DFT results

GGA-PBEsol predicts that WVS3Se (P3m1) has a calculated band gap of 0.00 eV.
GGA-PBEsol predicts that Ni₂HfSi₂ (#139) has a resistivity from phonons at 300 K (in the basal plane) of 15.23 μΩ cm, a resistivity from phonons at 300 K (along c) of 8.443 μΩ cm, an electron-phonon coupling constant λ of 0.290 and an electrons' mean free path at 300 K of 8.784 nm.
PET-OMat-S+D3(BJ) (machine-learned potential) gives ordered HgTe₀.₂₅Se₀.₇₅ (#6) a volume of 28.6 Å³/atom.
GGA-PBEsol gives ZrTiGe (#129) a volume of 17.9 Å³/atom.
SCAN+rVV10 gives Al₂ZnSc₃ (#123) ((110) in-plane biaxial strain of -1.5%) a volume of 18.3 Å³/atom.
r2SCAN+rVV10 gives AuCu2Zn (Pmmm) a mean Fermi velocity of 10.27 10⁵ m/s.
LDA gives ZnSr₂O₃ (#71) (remark: without LO-TO splitting) a top optical phonon of 569 cm-1.
r²SCAN gives RbKPdH2 (I4mm) a calculated smallest direct gap of 1.500 eV.
r²SCAN gives Ga3Sb2 (P-3m1) an energy of formation of 0.06 eV/atom.
SevenNet-0+D3(BJ) (machine-learned potential) predicts that Bi₂ScSbSe₂Te₄ (#6) has a shear modulus (Hill average) of 9.98 GPa, a Young's modulus (Hill average) of 27.34 GPa, a highest zone-centre vibration of the computed cell of 185.4 cm⁻¹, an energy of mixing from ScSb3Se2Te4 and ScBi3Se2Te4 in the Pm structure of 1.295 meV/atom and a Poisson's ratio (Hill average) of 0.370.
SevenNet-0 (machine-learned potential) gives MnP-type PtGe (#62) ((100) in-plane biaxial strain of -0.75%) (remark: without LO-TO splitting) a top optical phonon of 197 cm-1.
PET-OMat-S (machine-learned potential) predicts that ordered Sn₀.₂₅Si₀.₇₅ (#164) (pressurized to 6 GPa) has a volume of 22.2 Å³/atom.